Computed values

amorphous Ga-Zn oxide (Ga:Zn = 2:1), O atom (bonded to 2 Ga and 1 Zn; to 2 Ga without the defect; 3.27 Å from the defect) at interstitial H (charge +1; as a hydroxyl; nearest metals Ga at 2.3 Å, Ga at 2.4 Å, Ga at 2.6 Å, Ga at 3.3 Å and Ga at 3.3 Å) | LAK on r2SCAN geometries (remark: such values missed their lab check; a learned potential made the glass) | ¹⁷O quadrupole coupling C_Q (eQV_zz/h): -5.97 MHz
amorphous gallium-zinc oxide (1:1 Ga:Zn), Ga atom (bonded to 4 O; 2.91 Å from the defect) at an O vacancy holding two H (charge 0; as two H on metals; the missing O was bonded to 2 Ga and 1 Zn; nearest metals Ga at 1.8 Å, Ga at 1.9 Å, Zn at 2.4 Å, Zn at 2.6 Å and Ga at 3.4 Å) | DFT (r2SCAN) (remark: such values missed their lab check; a learned potential made the glass; includes a lasting rearrangement of the glass) | NQCC C_Q for Ga-71: -16.1 MHz | asymmetry ηQ of the quadrupole coupling tensor: 0.53
HF2⁻-induced splitting of Si(OSiH3)(OH)2-OSiH3 (SiO2 model cluster) at its Si–O bond under aqueous conditions, associative pathway, 4 additional explicit waters, etchant concentration 1 mol/L | PBE0-D3(BJ)/SMD//B3LYP-D4 (remark: this method missed its lab check) | ΔGRC relative to isolated reactants (T = 25 °C): 5.6 kJ/mol | ΔG_TS1 referenced to the separate reactants (Si–F bond making and H transfer, T = 25 °C): 47.3 kJ/mol | Gibbs energy change from the separated reactants to the first intermediate (adduct) at 25 °C: 33.1 kJ/mol | free energy of the hydrogen-transfer transition state TS2 with respect to the isolated reactants at 25 °C: 38.7 kJ/mol | relative free energy at 25 °C of the adduct formed as the second intermediate, with the sum of the isolated reactants set to zero: 37.7 kJ/mol | TS3 free energy vs. free reactants (Si-O bond rupture, 25 °C): 42.9 kJ/mol
gas-phase oxygen transfer Ir(Me-amd)(CO)2 + N2O → IrO(Me-amd)(CO)2 + N2, Me-amd: N,N'-dimethylacetamidinate | ωB97M-V//ωB97X-D3(BJ) (remark: spin-contaminated) | Eckart tunnelling correction κ for the highest-energy TS at 100 °C: 1.3 | Eckart tunnelling correction κ for the highest-energy TS at 200 °C: 1.2 | Eckart tunnelling correction κ for the highest-energy TS at 300 °C: 1.1 | Eckart tunnelling correction κ for the highest-energy TS at 400 °C: 1.1
hydroxyl-terminated monoclinic HfO2(-111) with 2.3 terminal and 2.3 bridged OH per nm², band of the twist of CH2 bonded to Al and C (mixed with the rock of CH3 bonded to C; one mode per cell) at the reacting site after the step O-H* + AlEt3 → O-AlEt2* + C2H6, 1.3 nm² surface cell | r2SCAN+rVV10 (remark: not checked against measurements; the product may have lower forms) | infrared intensity per cell for polarization perpendicular to the surface: 0.5 km/mol
amorphous indium-gallium oxide (1:2 In:Ga), O atom (bonded to 2 In and 1 Ga; 3.83 Å from the defect) at an O vacancy holding one H (charge -1; as H on metal; the missing O was bonded to 2 In and 1 Ga; nearest metals In at 1.9 Å, In at 1.9 Å, Ga at 1.9 Å, In at 3.3 Å and Ga at 3.5 Å) | LAK on r2SCAN geometries (remark: such values missed their lab check; a learned potential made the glass; metals trap two of the electrons, and in HSE06 such forms are almost never as stable as charge +1) | ¹⁷O quadrupole coupling C_Q (eQV_zz/h): 3.43 MHz
gaseous SnH2Ph, name: dihydrido(phenyl)tin | binary-encounter-Bethe (BEB) theory on G0W0 levels//ωB97X-D3(BJ) (remark: not checked against measurements) | total electron impact ionisation cross-section at 8 eV: 0.0435 Å² | total electron impact ionisation cross-section at 10 eV: 0.615 Å² | total electron impact ionisation cross-section at 12 eV: 1.86 Å² | total electron impact ionisation cross-section at 15 eV: 4.41 Å² | total electron impact ionisation cross-section at 20 eV: 8.83 Å² | total electron impact ionisation cross-section at 30 eV: 14.7 Å²
α-cristobalite SiO2(101) with a single-silanol density of 4.9 nm⁻², band of the antisymmetric C-H stretch of CH2 bonded to C and N (one mode per cell) at the reacting site after the step O-H* + Hf(NEt2)4 → O-Hf(NEt2)3* + HNEt2, 1.6 nm² surface cell | rev-vdW-DF2 (remark: the product may have lower forms) | average length of the bonds undergoing the stretching vibration: 1.104 angstrom
migration of B atoms through the bulk iridium lattice | DFT (PBEsol) (remark: the same calculation in r2SCAN missed its lab check) | diffusion activation energy Q, including any defect formation: 2.50 eV
fcc Au Σ11 (113)[1-10] symmetric tilt grain boundary containing B solute, 1 solute atom per 0.71 nm² | RPBE (remark: only its sign in r2SCAN was checked against measurements) | Rice-Wang change in work of separation per solute atom, solute left in its as-cleaved position (negative if embrittling): -0.46 eV
W (#223), Mo diffusion via vacancies, substitutional on the W site, paired with V_W | optB86b-vdW on r2SCAN geometries (remark: not checked against measurements) | migration energy along [100]: 2.66 eV | upper bound on the migration barrier for three-dimensional diffusion: 2.75 eV | peak energy of the highest impurity–vacancy exchange step, measured from the most strongly bound impurity–vacancy pair: 1.71 eV | binding energy of the solute–vacancy pair (positive values mean binding): -0.03 eV
HfZrO4 (Pc), Al on Hf's site next to interstitial H, polar orthorhombic phase, Hf and Zr in alternate (001) planes, charge +1, spin 1/2, about C1 symmetry, nucleus: O with 1 H at 0.98 Å, 1 Al at 1.94 Å, 1 Zr at 2.43 Å and 1 Hf at 2.59 Å, 2.48 Å from the atom with the most spin | hybrid DFT (HSE06) (remark: a lower, rearranged state exists) | ¹⁷O isotropic hyperfine coupling constant: -23.1 MHz | axial component of the ¹⁷O hyperfine tensor, (A∥ − A_iso)/2: -11.5 MHz | ¹⁷O quadrupolar coupling constant CQ: -4.80 MHz | asymmetry of the EFG tensor: 0.81 | Voronoi atomic spin population ρ: 0.059 electrons | local s-channel spin population (PAW-sphere projection): 0.003 electrons
SiC (#186), knocked-on silicon atom, 4H polytype, PKA on one of the inequivalent sites with 4 C nearest neighbors, 192-atom supercell at 0 K, recoil along [1 -0.61 -0.39 0.7], 33° from the direction to a bonded neighbor, impact parameter 0.7 Å with the Si atom 3.0 Å ahead, single trajectory at a PKA energy of 88.7 eV | r2SCAN molecular dynamics | residual C vacancy count: 1 | residual Si vacancy count: 0.00 | residual misplaced atom count (interstitial, shifted or anti-site): 3 | number of same-species replacements: 0.00 | distance between the initial and final positions of the primary knock-on atom (PKA): 0.0 angstrom
a-In–Ga–Zn–O with cation ratio In:Ga:Zn = 2:1:3, Ga atom (bonded to 4 O at 1.82 to 1.90 Å), undefected host, quenched structure no. 6 | LAK on r2SCAN geometries (remark: such values missed their lab check; a learned potential made the glass) | NQCC C_Q for Ga-71: 20.5 MHz
cubic Y2O3 (Ia-3), Cu on Y's site, on the Y site with 6 O neighbours at a mean 2.28 Å, net spin 1 μB at charge +1 and 2 μB at charge 0, in a metastable form at charge 0 | hybrid DFT (HSE06) (remark: such values missed their lab check) | full width at half maximum of the emission band at 0 K for electron capture at charge +1: 0.59 eV
the reaction Ni(Me-amd)2* → Ni(CH3NC(CH3)NCH2)(Me-amd)* + H* on Al/Ni-terminated NiAl(110) precovered with 5.5 C2H5 per nm², 1.64 nm² cell, Me-amd: N,N'-dimethylacetamidinate | RPBE//rev-vdW-DF2 (remark: the barrier may be far too high, as the path may not begin at the reactant's lowest pose; counts from the reactant's rearranged layer; the top may be too high, as its layer is in a higher form than the reactant's; the search may have missed a lower arrangement of the layer; getting through the layer probably has a higher barrier; it binds differently on the clean surface) | ΔΔE_TS (covered − clean, each vs. gas phase): 4.74 eV
(100) surface of Si0.5Ge0.5 with each dimer capped by OH at silicon and H at germanium, the groups alternating sides along the row, N atom (in C8H26N4Sn; bonded to 2 C and Sn; accepting an H bond from O) of reacted Sn(NMe2)4 (turned into C8H26N4Sn (with H2 from the slab, on Ge)), at a coverage of 0.82/nm² | PBEsol ΔSCF on r2SCAN+rVV10 geometries (remark: not checked against measurements; one random arrangement of the alloy; other products may be lower) | shift in N 1s binding energy from that of N bonded to 2 C and Sn in tetrakis(dimethylamido)tin(IV) vapour: -0.50 eV
polar orthorhombic (Pca21) Hf0.5Zr0.5O2 with Er on 6.25% of the cation sites and compensating vacancies on 1.56% of the O sites, (001) film at +2% biaxial strain, one quasi-random Hf15Zr15Er2O63 cell, uniform polarization reversal with the polar and spacer layers swapping roles | r2SCAN+rVV10 (remark: this method missed its lab check; the path passes a structure below both polar states; probably an upper bound; real films switch at far lower fields) | intrinsic coercive field from the maximum slope of the switching path, forward: 21.8 MV/cm | homogeneous-switching coercive field from the path's steepest slope, backward: 17.9 MV/cm
hydroxylated α-Al2O3(0001) surface with 15.3 bridging OH groups per nm², band of the O-H stretch of OH bonded to Hf (one mode per cell) at the reacting site after the step O-H* + O-Hf(OH)3* → (O)2Hf(OH)2* + H2O (earlier: HfCl4 binds at O-H and loses Cl as HCl, then H2O replaces the grafted group's Cl with OH, releasing HCl (three times)), 1.4 nm² surface cell | r2SCAN+rVV10 (remark: such values missed their lab check in r2SCAN+rVV10; the product may have lower forms) | harmonic vibrational wavenumber ν̃: 3855 cm^-1 | anharmonic wavenumber estimated from a Morse potential: 3669 cm^-1 | harmonic wavenumber after deuteration (H → D): 2807 cm^-1
orthorhombic Hf0.5Zr0.5O2 slab between the (111) surfaces of two TiN electrodes, Ti atom (bonded to 3 N at 2.07 to 2.13 Å, 1 O at 2.16 Å and 1 Hf at 3.43 Å; 2.0 Å from the defect's centre; in the electrode's outer plane that the polarization points away from) at an O vacancy (1.4 Å outside the electrode's outer plane that the polarization points away from) in a stack | DFT (r2SCAN) (remark: one small model of the interface; the stack's own moments are left out) | Ti Bader charge (ground state): 1.22 e
monoclinic Ga2O3, Fe-on-Ga substitution complexed with a Ca-on-Ga substitution, minimum-energy configuration at every charge state | hybrid DFT (HSE06) (remark: not checked against measurements) | (0/−) acceptor level above the valence band: 1.28 eV | ∂(ε(0/-1) − E_VBM)/∂P: 21 meV/GPa | pressure coefficient of the depth of the (0/-1) charge transition level below the conduction band edge: 25 meV/GPa
GaP, Ga vacancy complexed with an O-on-P substitution, charge 0, spin 1, about C3v symmetry, nucleus: Ga with 4 P at 2.36 to 2.37 Å, 4.65 Å from the atom with the most spin, mean of 3 alike | DD-PBE0 on HSE06 geometries | Voronoi atomic spin population ρ: -0.001 electrons
amorphous indium-gallium oxide (1:1 In:Ga), In atom (bonded to 5 O; 3.09 Å from the defect) at interstitial H (charge +1; as a hydroxyl; nearest metals In at 2.5 Å, Ga at 2.7 Å, In at 2.7 Å, In at 2.8 Å and Ga at 2.9 Å) | LAK on r2SCAN geometries (remark: such values missed their lab check, which had only other elements; a learned potential made the glass) | ¹¹⁵In C_Q: 160 MHz
the aqueous cleavage of the Si-O bond of Si(OSiH3)F2-OSiH3 (a cluster model of SiO2) by acid hydrolysis with H3O⁺, 4 further explicit waters, etchant at 1 mol/L, associative path | ωB97M-V/SMD//B3LYP-D4 (remark: this method missed its lab check; probably too high, as the hydronium must stay beside the bond) | electronic energy change from the isolated reactants to the product complex: -18.9 kJ/mol
gas-phase adduct of Ga(C2H5)2F with HF preceding protonolysis to Ga(C2H5)F2 and C2H6, singlet state | PBE0-D3(BJ)//ωB97X-D3(BJ) (remark: not checked against measurements) | relative enthalpy at 298 K (vs. separated reactants): -49.8 kJ/mol
Sb6 cluster adsorbed on monolayer MoSe2, without surface reaction | DFT (PBEsol) (remark: the same calculation in r2SCAN+rVV10 missed its lab check; the flat form isn't level) | E(heaped or upright) − E(flat-lying): -1.83 eV
InAlP2 (P-4m2) with Ge on 3.12% of the Al sites (3.4×10²⁰ cm⁻³), ordered alloy, periodic array of neutral dopants, at the undoped r2SCAN lattice, no spin-orbit coupling | DFT (r2SCAN) (remark: not checked against measurements) | EC at 0.21 of ΓZ minus E_CBM (undoped host): 0.134 eV | change on doping in the energy of the conduction valley at 0.21 of the way from Γ to Z relative to the band edge: -0.016 eV | energy of the conduction valley at R relative to the band edge in the undoped host: 0.267 eV | change upon doping in the energy offset of the R conduction valley from the CBM: 0.005 eV
interstitial H in non-crystalline In-Ta oxide of metal ratio In:Ta = 5:1 | hybrid DFT (HSE06) (remark: a learned potential made the glass; not checked against measurements; in r2SCAN it would probably ionise first at most sites) | spread (1σ) over sites in the smallest single-hop diffusion barrier of H among the cations, charge state -1: 0.28 eV
InAl3As4 (#215), O-on-As substitution, ordered alloy, elemental reference states for all atomic chemical potentials | hybrid DFT (HSE06) (remark: not checked against measurements) | formation energy with the Fermi level at midgap: -1.11 eV | ground-state defect charge for EF − EV = Eg/2: -1 e | formation energy E_f of the defect with charge +1 for a Fermi level at the top of the valence band: -2.15 eV | formation energy E_f of the defect with charge -1 for a Fermi level at the top of the valence band: -0.03 eV
single substitutional Ir impurity in the surface plane of Mo(100) | r2SCAN+rVV10 on rescaled rev-vdW-DF2 geometries (remark: the same calculation in rev-vdW-DF2 missed its lab check on pure metals) | substitution energy of Ir for Mo relative to bulk Ir and bulk Mo: -0.99 eV | segregation energy ΔE_seg referenced to a like site 4.6 Å beneath the surface (negative values favour this site): -1.04 eV
Be substituted at the Ta position in non-crystalline Ru50Ta50, averaged over sites | DFT (r2SCAN) (remark: a learned potential made the glass) | magnetic moment per Be atom: 0 μ_B | minimum interatomic distance to Be: 2.38 angstrom
a-In–Ga–Zn–O with cation ratio In:Ga:Zn = 1:1:2, O atom (bonded to 2 Ga and 1 Zn; 1.65 Å from the defect) at interstitial H (charge -1; as a hydroxyl; nearest metals Ga at 2.3 Å, Zn at 2.5 Å, Ga at 2.5 Å, Ga at 2.8 Å and Zn at 3.0 Å) | HSE06 on r2SCAN geometries (remark: such values missed their lab check; a learned potential made the glass; metals trap two of the electrons, and in HSE06 such forms are almost never as stable as charge +1; includes a lasting rearrangement of the glass) | ¹⁷O quadrupole coupling C_Q (eQV_zz/h): 4.24 MHz